DFT results

| crystal | system | theory | remark | E_seg vs. substitutional solute in bulk CoSi₂ (E_seg < 0: segregation favored) [eV] |
|---|---|---|---|---|
| Al substituting for Si at the Σ9 (221)[1-10] symmetric tilt grain boundary in fluorite CoSi2 | solute on the Si site 3.6 Å away from the interface plane, boundary area of 1.27 nm² per solute atom | DFT (r2SCAN) | not checked against measurements | -0.10 |